DFT results

Formula	Case	Method	Remark	Log10 of the uptake rate on TiSi2(001) over that on SiO2 (150 °C)	Log10 of the uptake rate on TiSi2(001) over that on SiO2 (250 °C)	Log10 of the uptake rate on TiSi2(001) over that on SiO2 (350 °C)
bare C54-TiSi2(001) versus amorphous SiO2 with 4.1 OH per nm²	initial uptake of HfCl4 after the inhibitor bis(dimethylamino)dimethylsilane (100 Pa; a layer with a one-molecule gap in each cell wherever it stays), precursor at 10 Pa	transition-state theory on optB88-vdW//r²SCAN+rVV10 (no better than guessing on published processes)	r2SCAN+rVV10 missed its lab check on sticking probabilities; first steps on ideal surfaces, not a film's selectivity; one patch of a glass that a learned potential made; the slab has a lower form; this approach missed its lab check on selectivity; uptake on SiO2 may be too high; uptake on TiSi2(001) may be too high	0.1	0.5	1.0